Relaxed structures from a DFT study of interstitial H near the interface of HfO2 on Ge(001)

They can include metastable forms and reference structures, such as a clean host or a free molecule. Learned potentials proposed many of the starting structures, and made any amorphous part.

A periodic cell (Ge88H5Hf37O86, net moment 1 μB), relaxed in HSE06:
216
Lattice="11.3521 0 0 0 11.3521 0 -0.0988 -0.4446 27.7928" pbc="T T T"
Ge 11.052 8.849 0.4
Ge 0.412 2.485 0.489
Ge 8.181 5.549 0.517
Ge 5.881 7.979 0.491
Ge 8.741 0.029 0.647
Ge 2.701 0.064 0.594
Ge 5.128 3.264 0.664
Ge 3.328 5.038 0.674
Ge 9.834 7.069 1.65
Ge 7.087 9.828 1.706
Ge 4.221 1.4 1.938
Ge 1.296 9.926 1.929
Ge 10.101 1.433 2.038
Ge 1.493 4.118 1.965
Ge 6.955 4.129 2.034
Ge 4.233 6.922 1.954
Ge 11.301 5.65 3.128
Ge 2.764 8.436 3.229
Ge 8.49 8.443 3.23
Ge 5.675 11.245 3.197
Ge 8.515 2.778 3.34
Ge 2.803 2.696 3.459
Ge 5.659 5.619 3.465
Ge 0.013 11.287 3.484
Ge 4.21 9.864 4.643
Ge 7.091 1.285 4.68
Ge 9.92 4.283 4.677
Ge 1.371 6.993 4.653
Ge 9.877 9.824 4.743
Ge 4.231 4.155 4.807
Ge 7.094 7.083 4.764
Ge 1.41 1.339 4.896
Ge 8.474 -0.091 6.141
Ge 5.69 2.715 6.136
Ge 11.309 2.852 6.143
Ge 2.784 5.601 6.131
Ge 11.326 8.397 6.11
Ge 5.601 8.47 6.111
Ge 8.511 5.651 6.158
Ge 2.863 11.241 6.196
Ge 9.88 1.402 7.509
Ge 7.087 4.179 7.538
Ge 4.197 7.026 7.548
Ge 1.393 9.801 7.543
Ge 7.018 9.871 7.528
Ge 4.28 1.33 7.596
Ge 1.399 4.218 7.595
Ge 9.936 7.031 7.601
Ge -0.019 -0.031 8.849
Ge 5.634 5.586 8.943
Ge 8.444 8.471 8.916
Ge 5.678 -0.088 9.016
Ge 2.84 2.771 8.975
Ge 8.499 2.796 8.988
Ge -0.01 5.612 9.035
Ge 2.779 8.403 9.013
Ge 9.735 10.092 10.207
Ge 1.398 1.307 10.322
Ge 7.08 7.011 10.33
Ge 7.081 1.377 10.4
Ge 4.242 4.189 10.435
Ge 9.968 4.155 10.431
Ge 4.234 9.817 10.376
Ge 1.415 6.971 10.506
H 10.648 9.153 11.284
Ge 2.799 -0.108 11.74
Ge 8.53 0.06 11.844
Ge 0.032 2.659 11.814
Ge 5.66 2.752 11.806
Ge 8.572 5.677 11.75
Ge 5.63 8.361 11.758
Ge 2.769 5.522 11.895
Ge 0.27 8.184 12.289
Ge 7.08 9.88 13.045
Ge 7.292 4.075 13.083
Ge 4.168 1.332 13.167
Ge 4.214 6.946 13.244
Ge 1.325 4.102 13.316
Ge 10.05 1.288 13.395
Ge 1.585 9.911 13.417
Ge 9.924 6.895 13.475
Ge 5.94 5.621 14.291
Ge 5.558 -0.191 14.43
Ge 9.07 3.209 14.573
Ge 10.795 4.956 14.604
Ge 8.217 8.345 14.551
Ge 2.622 2.504 14.683
O 6.792 7.207 14.684
Ge 3.282 8.723 14.666
Ge 0.277 0.043 14.918
O 4.486 9.975 15.265
H 6.375 0.508 15.532
O 1.465 1.321 15.515
O 5.89 5.178 15.997
H 11.254 5.16 16.038
O 3.509 2.817 16.131
O 2.644 8.441 16.248
O 7.988 8.805 16.245
O 8.595 2.977 16.257
O 10.89 10.754 16.341
O 3.014 5.61 16.368
O 8.477 5.92 16.671
Hf 6.586 7.098 16.846
O 0.05 7.88 16.993
O 4.982 8.056 17.205
O 4.328 0.534 17.347
Hf 1.84 6.886 17.428
O 8.091 0.473 17.518
O 5.753 3.011 17.516
Hf 7.462 4.163 17.463
O 2.087 10.633 17.523
Hf 3.961 4.367 17.564
Hf 4.037 9.8 17.565
Hf 2.418 1.287 17.723
O 0.259 5.62 17.919
Hf 6.211 1.091 17.978
Hf 0.257 9.677 18.045
O 2.189 3.308 18.12
Hf 9.829 6.678 18.172
Hf 8.172 9.798 18.167
O 6.102 10.278 18.205
O 5.832 5.602 18.348
Hf 9.723 1.52 18.549
O 7.586 7.696 18.523
O 0.482 1.192 18.58
O 9.853 8.59 18.75
O 2.789 5.651 18.901
O 1.858 8.303 18.9
O 9.851 10.867 18.904
O 8.016 2.698 18.965
O 10.438 3.459 18.967
O 8.306 5.241 18.96
Hf 0.888 4.25 19.296
O 3.946 9.868 19.576
O 2.873 1.113 19.758
O 5.74 0.961 19.87
O 4.235 3.752 19.876
Hf 6.763 6.431 19.922
O 0.636 10.209 20.044
O 7.729 10.164 20.138
O 10.223 6.127 20.174
Hf 9.048 4.024 20.462
O 5.954 8.153 20.522
O 10.047 1.376 20.621
Hf 5.728 10.232 20.579
Hf 0.991 0.841 20.659
O 1.237 2.863 20.832
Hf 2.413 9.096 20.751
Hf 4.42 2.08 20.904
Hf 3.391 5.427 20.855
O 1.234 5.432 21.012
Hf 9.526 10.434 21.01
O 7.83 5.435 21.325
O 3.338 7.349 21.345
O 5.356 5.778 21.469
O 10.442 3.914 21.915
Hf 10.975 6.749 21.932
O 9.536 8.597 21.91
O 8.051 3.028 22.049
O 4.173 9.548 22.039
O 2.016 10.837 21.998
O 0.89 8.325 22.132
O 5.423 0.319 22.228
O 10.916 -0.118 22.358
O 8.358 0.164 22.375
Hf 5.156 7.759 22.402
O 3.213 1.748 22.483
O 5.336 3.145 22.502
O 3.034 4.389 22.537
Hf 1.009 3.897 22.624
O 6.748 9.224 22.732
Hf 9.666 1.873 22.752
Hf 6.761 4.505 22.761
Hf 3.643 -0.123 23.299
O 0.343 2.072 23.406
O 9.535 6.454 23.354
O 6.761 6.701 23.371
Hf 0.603 9.883 23.448
O 0.637 5.728 23.517
Hf 8.381 8.213 23.646
Hf 6.789 -0.189 23.75
Hf 3.855 3.21 23.976
O 4.604 7.5 24.334
O 2.435 9.874 24.308
O 9.534 3.415 24.426
O 10.329 9.078 24.434
O 9.294 0.996 24.622
O 4.997 10.436 24.626
O 1.87 3.702 24.667
O 7.377 4.558 24.721
O 6.72 1.623 24.758
O 4.882 4.734 24.779
O 3.105 1.409 24.919
O 7.976 9.898 24.89
O 0.293 -0.133 25.131
Hf 9.362 5.392 25.059
Hf 1.132 1.731 25.239
Hf 6.078 6.312 25.286
Hf 1.445 5.737 25.442
O 8.12 7.011 25.457
Hf 8.252 2.445 25.637
Hf 3.673 8.874 25.563
Hf 9.717 10.645 25.583
O 2.182 7.529 25.688
O 10.992 5.749 26.149
O 11.195 2.474 26.662
O 5.233 7.819 26.654
O 8.62 4.134 26.947
O 2.576 4.966 26.926
H 0.268 8.041 26.878
O 8.497 0.597 26.987
H 5.493 2.421 27.043
O 3.384 9.953 27.243
O 1.565 0.886 27.598
O 6.705 6.082 27.617
O 9.842 9.784 27.578

A periodic cell (Ge88H5Hf37O86, charge -1), relaxed in HSE06:
216
Lattice="11.3521 0 0 0 11.3521 0 -0.0988 -0.4446 27.7928" pbc="T T T"
Ge 0.37 2.415 0.492
Ge 8.139 5.494 0.538
Ge 5.85 7.928 0.497
Ge 11.077 8.742 0.476
Ge 2.668 0.009 0.621
Ge 5.089 3.212 0.665
Ge 3.273 4.983 0.654
Ge 8.771 11.27 0.708
Ge 9.806 6.987 1.695
Ge 7.066 9.758 1.726
Ge 4.194 6.866 1.945
Ge 4.196 1.347 1.951
Ge 1.455 4.056 1.965
Ge 6.919 4.064 2.049
Ge 1.304 9.862 1.982
Ge 10.089 1.376 2.077
Ge 11.276 5.571 3.168
Ge 5.659 11.195 3.211
Ge 2.768 8.374 3.277
Ge 8.466 8.382 3.256
Ge 8.486 2.717 3.364
Ge 2.77 2.642 3.464
Ge 5.623 5.57 3.465
Ge 0.003 11.229 3.515
Ge 7.067 1.227 4.704
Ge 9.899 4.199 4.722
Ge 1.342 6.942 4.671
Ge 4.223 9.812 4.687
Ge 4.197 4.107 4.808
Ge 7.068 7.023 4.777
Ge 9.854 9.772 4.762
Ge 1.398 1.282 4.915
Ge 5.664 2.675 6.137
Ge 2.756 5.553 6.138
Ge 11.305 8.354 6.13
Ge 11.287 2.755 6.194
Ge 8.489 5.6 6.171
Ge 5.627 8.426 6.165
Ge 2.849 11.193 6.217
Ge 8.454 11.206 6.168
Ge 7.061 4.133 7.544
Ge 4.173 6.985 7.543
Ge 4.266 1.294 7.602
Ge 9.855 1.304 7.579
Ge 1.377 4.163 7.598
Ge 9.904 6.994 7.612
Ge 1.368 9.768 7.563
Ge 7.053 9.822 7.61
Ge 5.607 5.556 8.933
Ge 5.658 -0.116 9.03
Ge 11.298 -0.141 8.954
Ge 2.833 2.744 8.978
Ge 8.465 2.75 8.998
Ge 11.31 5.562 9.012
Ge 2.758 8.359 8.999
Ge 8.506 8.441 9.028
Ge 1.382 1.296 10.306
Ge 7.034 6.975 10.331
Ge 7.061 1.338 10.425
Ge 9.912 4.147 10.426
Ge 4.224 4.182 10.437
Ge 4.2 9.785 10.367
Ge 1.347 6.96 10.46
Ge 9.937 9.845 10.5
Ge 2.762 -0.13 11.711
Ge 0.018 2.685 11.769
Ge 5.65 2.746 11.836
Ge 8.463 5.613 11.762
Ge 5.598 8.349 11.753
Ge 8.559 0.028 11.858
Ge 2.746 5.552 11.865
Ge 0.001 8.394 11.944
H 11.277 11.118 12.706
Ge 7.012 9.919 13.029
Ge 4.081 1.347 13.113
Ge 7.221 4.068 13.208
Ge 10.16 1.24 13.347
Ge 1.298 4.138 13.266
Ge 4.116 7.024 13.251
Ge 9.848 6.98 13.307
Ge 1.23 10.098 13.28
Ge 5.82 5.678 14.298
Ge 5.472 -0.143 14.38
Ge 10.766 5.071 14.492
Ge 8.155 8.377 14.503
Ge 9.145 3.19 14.562
Ge 3.051 8.864 14.577
Ge 2.666 2.631 14.657
O 6.764 7.218 14.697
Ge 0.342 0.297 15.195
O 4.364 10.043 15.206
H 6.287 0.538 15.49
O 1.603 1.566 15.734
O 3.886 3.215 15.707
H 11.241 5.351 15.908
O 5.802 5.299 16.028
O 2.999 5.711 16.236
O 2.661 8.479 16.229
O 8.006 8.815 16.227
O 8.891 2.957 16.334
O 10.823 -0.081 16.702
O 8.484 5.923 16.654
Hf 6.642 7.125 16.856
O 0.084 7.951 16.972
O 5.022 8.075 17.244
O 8.057 0.456 17.32
Hf 4.099 4.478 17.325
O 4.339 0.649 17.369
O 5.894 3.071 17.438
Hf 1.88 6.903 17.388
O 2.107 10.673 17.413
Hf 7.633 4.185 17.47
Hf 4.083 9.825 17.468
Hf 2.448 1.259 17.934
O 2.364 3.3 17.911
O 0.302 5.666 17.916
Hf 6.249 1.169 17.971
Hf 9.887 6.864 18.106
Hf 0.38 9.718 18.073
Hf 8.156 9.913 18.14
Hf 9.807 1.524 18.158
O 6.079 10.329 18.155
O 6.012 5.612 18.366
O 7.727 7.707 18.521
O 9.874 8.897 18.559
O 0.526 1.244 18.721
O 10.523 3.427 18.843
O 2.934 5.655 18.766
O 8.099 2.584 18.869
O 1.866 8.333 18.873
O 8.512 5.176 18.986
Hf 1.003 4.189 19.133
O 9.626 -0.152 19.186
O 3.911 9.873 19.498
O 5.76 0.979 19.873
O 2.886 1.096 19.9
O 4.295 3.715 19.907
Hf 6.923 6.444 19.936
O 10.293 6.711 20.023
O 0.697 10.269 20
O 7.624 10.101 20.131
Hf 9.146 3.805 20.437
O 5.987 8.147 20.517
Hf 5.644 10.242 20.518
Hf 2.397 9.099 20.736
Hf 0.854 0.917 20.791
O 1.289 2.925 20.772
O 1.337 5.439 20.819
Hf 3.449 5.424 20.752
O 10.161 1.808 20.884
Hf 4.449 2.082 20.96
Hf 9.353 10.377 21.091
O 7.941 5.348 21.285
O 3.37 7.349 21.283
O 5.428 5.771 21.425
O 10.526 4.498 21.74
Hf 10.889 6.709 21.877
O 9.428 8.566 21.954
O 4.154 9.562 21.992
O 1.958 10.853 22.044
O 8.105 3.012 22.091
O 0.861 8.318 22.065
O 10.848 -0.183 22.298
O 5.398 0.308 22.258
O 8.296 0.147 22.43
Hf 5.154 7.743 22.362
O 3.208 1.76 22.521
Hf 1.024 4.007 22.507
O 3.059 4.427 22.496
O 5.354 3.148 22.592
Hf 6.8 4.52 22.717
Hf 9.572 1.779 22.83
O 6.72 9.192 22.827
O 0.303 2.118 23.246
Hf 3.597 -0.124 23.302
O 9.519 6.437 23.419
O 6.74 6.685 23.351
Hf 0.602 9.822 23.404
O 0.761 5.825 23.456
Hf 8.347 8.169 23.718
Hf 6.71 -0.271 23.821
Hf 3.789 3.247 23.984
O 4.583 7.497 24.309
O 2.441 9.77 24.255
O 9.491 3.362 24.445
O 10.352 9.01 24.448
O 1.785 3.708 24.592
O 9.475 0.914 24.725
O 7.298 4.607 24.68
O 4.945 10.458 24.668
O 6.886 1.522 24.85
O 2.991 1.412 24.923
O 4.75 4.734 24.918
O 8.014 9.895 24.936
O 0.357 -0.193 25.083
Hf 1.022 1.742 25.126
Hf 9.271 5.355 25.081
Hf 6.015 6.277 25.272
Hf 1.409 5.716 25.405
O 8.067 7 25.501
Hf 3.631 8.822 25.578
Hf 9.797 10.53 25.637
Hf 8.403 2.285 25.774
O 2.171 7.487 25.767
O 10.952 5.694 26.094
O 11.108 2.367 26.655
O 5.208 7.785 26.659
O 2.466 4.86 26.92
O 8.578 4.087 26.955
H 0.304 7.929 26.959
O 8.56 0.5 27.054
H 5.471 2.358 27.054
O 3.344 9.925 27.242
O 1.499 0.802 27.647
O 6.672 6.029 27.637
O 9.881 9.683 27.634

A periodic cell (Ge88H5Hf37O86, charge -1), relaxed in HSE06:
216
Lattice="11.3521 0 0 0 11.3521 0 -0.0988 -0.4446 27.7928" pbc="T T T"
Ge 11.065 8.836 0.419
Ge 0.417 2.474 0.494
Ge 8.185 5.542 0.519
Ge 5.886 7.971 0.49
Ge 8.753 0.015 0.65
Ge 2.706 0.058 0.599
Ge 5.136 3.259 0.675
Ge 3.333 5.036 0.676
Ge 9.839 7.053 1.668
Ge 7.097 9.815 1.712
Ge 4.229 1.39 1.944
Ge 1.313 9.916 1.945
Ge 10.11 1.419 2.045
Ge 1.499 4.108 1.967
Ge 6.966 4.122 2.045
Ge 4.242 6.916 1.961
Ge 11.308 5.628 3.15
Ge 8.497 8.432 3.245
Ge 5.686 11.235 3.205
Ge 2.786 8.43 3.255
Ge 8.526 2.764 3.353
Ge 2.808 2.687 3.464
Ge 5.67 5.615 3.475
Ge 0.017 11.27 3.494
Ge 7.103 1.268 4.691
Ge 9.932 4.251 4.709
Ge 1.373 6.987 4.661
Ge 4.249 9.85 4.676
Ge 4.24 4.147 4.811
Ge 7.107 7.069 4.784
Ge 9.885 9.81 4.762
Ge 1.42 1.32 4.9
Ge 5.702 2.706 6.139
Ge 2.792 5.596 6.131
Ge 11.317 8.364 6.133
Ge 11.318 2.802 6.181
Ge 8.533 5.645 6.179
Ge 5.658 8.473 6.165
Ge 2.874 11.228 6.205
Ge 8.461 11.229 6.164
Ge 9.877 1.341 7.55
Ge 7.098 4.168 7.546
Ge 4.212 7.018 7.548
Ge 1.399 9.784 7.542
Ge 4.297 1.321 7.599
Ge 1.416 4.201 7.592
Ge 7.118 9.805 7.632
Ge 9.893 7.055 7.652
Ge 0.013 -0.071 8.896
Ge 5.661 5.6 8.947
Ge 5.694 -0.114 9.002
Ge 2.879 2.788 8.98
Ge 8.503 2.777 9.001
Ge -0.017 5.596 8.994
Ge 2.786 8.389 9.008
Ge 8.682 8.625 9.148
Ge 1.43 1.337 10.303
Ge 7.122 7.061 10.262
Ge 7.075 1.354 10.405
Ge 4.261 4.22 10.436
Ge 9.965 4.167 10.426
Ge 4.234 9.817 10.373
Ge 1.368 6.978 10.469
Ge 10.308 10.215 10.839
Ge 2.799 -0.1 11.731
Ge 8.511 5.668 11.713
Ge 5.634 8.342 11.728
Ge 0.02 2.665 11.8
Ge 5.672 2.758 11.82
H 11.269 11.138 11.79
Ge 8.499 0.071 11.923
Ge 2.752 5.544 11.875
Ge 0.051 8.365 12.019
Ge 7.294 4.083 13.119
Ge 7.021 9.883 13.057
Ge 4.154 1.345 13.156
Ge 4.195 6.967 13.233
Ge 1.312 4.119 13.294
Ge 9.879 6.962 13.344
Ge 1.492 9.904 13.329
Ge 10.023 1.349 13.421
Ge 5.906 5.628 14.287
Ge 5.496 -0.201 14.432
Ge 10.803 5.075 14.54
Ge 8.185 8.352 14.529
Ge 9.115 3.282 14.614
Ge 3.186 8.732 14.634
Ge 2.608 2.52 14.669
O 6.769 7.206 14.695
Ge 0.256 0.064 14.885
O 4.389 9.983 15.252
H 6.32 0.47 15.55
O 1.474 1.318 15.514
O 5.855 5.187 16.003
H 11.268 5.354 15.956
O 3.498 2.831 16.123
O 2.595 8.437 16.239
O 7.985 8.799 16.241
O 8.679 3.012 16.316
O 10.893 10.757 16.319
O 2.984 5.617 16.369
O 8.45 5.926 16.683
Hf 6.567 7.102 16.841
O 0.003 7.888 17.017
O 4.955 8.054 17.203
O 4.299 0.526 17.328
Hf 1.811 6.889 17.43
O 8.056 0.489 17.497
O 5.755 3.011 17.5
Hf 7.463 4.172 17.467
Hf 3.952 4.38 17.547
Hf 3.999 9.791 17.547
O 2.061 10.635 17.538
Hf 2.395 1.297 17.689
Hf 6.176 1.085 17.949
O 0.236 5.631 17.936
Hf 0.226 9.694 18.028
O 2.18 3.315 18.114
Hf 8.15 9.806 18.148
Hf 9.807 6.701 18.186
O 6.083 10.272 18.2
O 5.817 5.606 18.355
Hf 9.7 1.545 18.515
O 7.576 7.699 18.52
O 0.469 1.208 18.563
O 9.83 8.61 18.799
O 9.834 10.888 18.845
O 2.777 5.659 18.897
O 1.841 8.313 18.898
O 8.011 2.71 18.982
O 10.43 3.466 18.978
O 8.295 5.246 18.969
Hf 0.88 4.252 19.291
O 3.933 9.87 19.566
O 2.857 1.119 19.74
O 5.721 0.964 19.848
O 4.224 3.758 19.866
Hf 6.754 6.431 19.921
O 0.574 10.211 20.049
O 7.73 10.18 20.126
O 10.203 6.138 20.186
Hf 9.035 4.022 20.468
O 5.951 8.157 20.517
Hf 0.979 0.848 20.635
O 10.046 1.361 20.6
Hf 5.722 10.234 20.556
Hf 2.403 9.097 20.741
O 1.231 2.866 20.831
Hf 3.382 5.432 20.848
Hf 4.403 2.081 20.882
O 1.223 5.435 21.009
Hf 9.553 10.42 20.962
O 7.81 5.425 21.33
O 3.33 7.356 21.336
O 5.343 5.784 21.47
O 10.435 3.901 21.914
Hf 10.97 6.756 21.931
O 9.54 8.596 21.903
O 4.17 9.55 22.026
O 2.011 10.839 21.977
O 8.047 3.021 22.06
O 0.891 8.328 22.129
O 5.426 0.316 22.211
O 10.908 -0.116 22.352
O 8.366 0.152 22.365
Hf 5.154 7.763 22.398
O 3.213 1.744 22.473
O 5.329 3.138 22.482
O 3.024 4.384 22.524
Hf 0.998 3.895 22.624
Hf 9.665 1.853 22.741
O 6.747 9.22 22.728
Hf 6.747 4.498 22.77
Hf 3.646 -0.128 23.283
O 0.344 2.068 23.407
O 9.534 6.451 23.351
O 6.761 6.704 23.366
Hf 0.6 9.889 23.438
O 0.634 5.727 23.518
Hf 8.383 8.214 23.637
Hf 6.799 -0.189 23.728
Hf 3.85 3.205 23.958
O 4.606 7.501 24.33
O 2.437 9.871 24.292
O 9.541 3.412 24.43
O 10.334 9.073 24.428
O 9.308 0.989 24.619
O 4.998 10.437 24.612
O 6.738 1.62 24.746
O 1.872 3.701 24.663
O 7.383 4.562 24.724
O 4.9 4.733 24.73
O 3.107 1.408 24.909
O 7.981 9.899 24.88
O 0.299 -0.14 25.128
Hf 9.364 5.389 25.058
Hf 1.134 1.726 25.239
Hf 6.086 6.314 25.281
Hf 1.449 5.734 25.442
O 8.121 7.015 25.451
Hf 8.269 2.435 25.639
Hf 3.676 8.877 25.557
Hf 9.722 10.636 25.584
O 2.187 7.527 25.678
O 10.996 5.744 26.148
O 11.198 2.463 26.663
O 5.234 7.815 26.65
O 8.626 4.128 26.946
O 2.594 4.967 26.92
H 0.286 8.027 26.898
O 8.509 0.584 26.985
H 5.502 2.422 27.051
O 3.382 9.954 27.233
O 1.571 0.878 27.596
O 6.71 6.074 27.609
O 9.855 9.77 27.576

A periodic cell (Ge88H5Hf37O86, net moment 1 μB), relaxed in HSE06:
216
Lattice="11.3521 0 0 0 11.3521 0 -0.0988 -0.4446 27.7928" pbc="T T T"
Ge 0.304 2.397 0.478
Ge 8.103 5.485 0.527
Ge 5.824 7.91 0.51
Ge 11.058 8.716 0.459
Ge 2.615 0.04 0.6
Ge 5.066 3.188 0.642
Ge 3.253 4.95 0.644
Ge 8.767 11.217 0.688
Ge 9.786 6.969 1.684
Ge 7.048 9.736 1.728
Ge 4.171 1.337 1.936
Ge 1.421 4.036 1.945
Ge 4.165 6.834 1.939
Ge 6.893 4.035 2.027
Ge 1.277 9.853 1.956
Ge 10.057 1.333 2.075
Ge 11.257 5.554 3.16
Ge 5.633 11.181 3.202
Ge 2.742 8.36 3.259
Ge 8.458 8.36 3.252
Ge 8.46 2.692 3.351
Ge 2.749 2.625 3.451
Ge 5.606 5.538 3.455
Ge 11.336 11.193 3.514
Ge 7.048 1.206 4.704
Ge 9.886 4.168 4.705
Ge 1.328 6.919 4.668
Ge 4.201 9.788 4.671
Ge 4.185 4.08 4.808
Ge 7.06 6.99 4.757
Ge 9.844 9.735 4.776
Ge 1.391 1.249 4.897
Ge 2.751 5.531 6.139
Ge 11.303 8.318 6.15
Ge 5.62 8.401 6.129
Ge 5.643 2.642 6.151
Ge 11.289 2.726 6.165
Ge 8.481 5.57 6.157
Ge 2.83 11.161 6.215
Ge 8.442 11.18 6.168
Ge 7.06 4.111 7.54
Ge 4.18 6.98 7.526
Ge 4.249 1.244 7.616
Ge 9.884 1.269 7.556
Ge 1.388 4.103 7.584
Ge 9.902 6.935 7.623
Ge 1.37 9.729 7.589
Ge 7.027 9.784 7.591
Ge 5.602 5.552 8.917
Ge 2.797 2.661 9.008
Ge 8.504 2.722 8.956
Ge -0.013 5.491 9.004
Ge 2.824 8.367 9.024
Ge 8.478 8.402 9.001
Ge 5.617 11.156 9.039
Ge 11.31 11.192 8.974
Ge 7.086 1.285 10.314
Ge 7.018 6.964 10.344
Ge 1.451 1.147 10.416
Ge 9.961 4.061 10.432
Ge 4.214 4.16 10.387
Ge 1.379 6.934 10.402
Ge 4.141 9.832 10.513
Ge 9.879 9.82 10.46
Ge 5.702 2.718 11.69
Ge 8.511 5.587 11.697
Ge 8.468 -0.018 11.848
Ge 0.014 2.518 11.819
Ge 11.287 8.3 11.812
Ge 5.646 8.393 11.817
Ge 2.695 5.461 11.865
Ge 2.586 11.018 12.059
H 0.875 9.223 12.647
Ge 4.177 1.343 12.944
Ge 7.342 3.926 13.03
Ge 4.299 6.802 13.16
Ge 7.042 9.863 13.206
Ge 1.315 3.987 13.28
Ge 9.848 6.941 13.256
Ge 10.026 1.141 13.438
Ge 6.111 5.548 14.221
Ge 5.47 -0.028 14.432
Ge 10.808 5.032 14.436
Ge 9.15 3.176 14.529
O 6.998 7.089 14.492
Ge 8.898 8.885 14.471
Ge 2.919 2.634 14.594
Ge 10.734 10.524 14.998
O 4.121 10.472 15.322
Ge 2.1 10.855 15.256
H 6.261 0.769 15.52
Ge 3.834 7.473 15.459
O 2.139 1.369 15.679
O 3.941 3.533 15.655
H 11.257 5.334 15.855
O 6.073 5.233 16.021
O 8.627 3.044 16.231
O 8.258 8.806 16.182
O 2.68 8.498 16.323
O 3.251 6.025 16.351
Hf 6.993 7.166 16.523
O 5.141 8.107 16.534
O 8.633 5.946 16.645
O 10.368 10.68 16.786
O 0.024 7.963 17.058
O 2.013 10.679 17.201
Hf 7.535 4.195 17.426
Hf 4.186 4.435 17.45
Hf 4.248 9.916 17.386
O 4.306 0.651 17.532
O 5.808 3.045 17.536
Hf 1.76 6.994 17.549
O 8.187 0.595 17.679
O 6.213 10.337 17.693
Hf 2.388 1.271 17.947
O 2.396 3.286 17.865
O 0.282 5.652 17.929
Hf 6.254 1.138 18.009
Hf 8.325 9.909 18.039
Hf 9.87 6.746 18.186
Hf 0.178 9.725 18.218
O 5.76 5.654 18.364
O 7.6 7.809 18.399
O 0.472 1.356 18.659
Hf 9.733 1.614 18.71
O 2.815 5.6 18.787
O 10.469 3.59 18.92
O 8.32 5.336 18.911
O 9.869 8.68 18.87
O 8.035 2.812 19.011
O 1.74 8.283 19.015
Hf 1.024 4.169 19.141
O 9.904 10.98 19.315
O 4.046 9.819 19.437
Hf 6.766 6.532 19.813
O 5.734 0.909 19.892
O 2.878 1.138 19.923
O 4.244 3.729 19.902
O 1.066 10.467 19.873
O 7.572 10.205 19.972
O 10.195 6.239 20.136
Hf 9.126 4.18 20.45
O 5.93 8.201 20.511
Hf 2.458 9.175 20.746
Hf 5.679 10.268 20.703
O 10.044 1.784 20.769
O 1.236 2.922 20.774
Hf 3.399 5.437 20.785
Hf 0.88 0.908 20.867
O 1.28 5.412 20.857
Hf 4.436 2.086 20.976
Hf 9.194 10.322 21.162
O 7.818 5.559 21.257
O 3.341 7.371 21.28
O 5.348 5.814 21.444
Hf 10.923 6.684 21.943
O 9.38 8.496 21.922
O 8.075 3.182 22.034
O 10.471 4.389 21.961
O 0.828 8.356 21.98
O 4.125 9.595 22.027
O 1.953 10.894 22.108
O 10.833 -0.268 22.156
O 5.349 0.375 22.319
O 8.227 0.264 22.404
Hf 5.107 7.76 22.371
O 3.167 1.803 22.518
Hf 1.005 3.976 22.535
O 3.039 4.456 22.521
O 5.324 3.181 22.598
Hf 6.741 4.605 22.684
O 6.717 9.325 22.668
Hf 9.503 1.917 22.785
O 0.27 2.046 23.185
Hf 3.563 -0.075 23.393
O 9.527 6.448 23.442
O 6.708 6.784 23.35
Hf 0.582 9.82 23.38
O 0.789 5.851 23.453
Hf 8.314 8.152 23.695
Hf 6.697 -0.202 23.871
Hf 3.773 3.278 23.996
O 4.556 7.523 24.306
O 2.422 9.751 24.254
O 9.449 3.359 24.442
O 10.322 9.012 24.392
O 9.445 0.902 24.63
O 1.722 3.673 24.579
O 7.254 4.689 24.621
O 4.949 10.479 24.684
O 2.951 1.397 24.919
O 6.889 1.559 24.902
O 4.711 4.776 24.907
O 7.977 9.883 24.883
O 0.324 -0.205 25.04
Hf 0.966 1.721 25.131
Hf 9.226 5.353 25.102
Hf 5.99 6.31 25.292
Hf 1.397 5.702 25.427
O 8.051 7.027 25.489
Hf 3.589 8.813 25.611
Hf 9.768 10.526 25.598
Hf 8.463 2.244 25.822
O 2.152 7.47 25.798
O 10.932 5.663 26.078
O 10.977 2.301 26.625
O 5.174 7.796 26.669
O 8.537 4.09 26.913
O 2.451 4.802 26.891
H 0.28 7.895 26.945
O 8.567 0.448 27.012
H 5.435 2.346 27.023
O 3.289 9.965 27.207
O 1.456 0.831 27.574
O 6.644 6.024 27.594
O 9.866 9.651 27.578
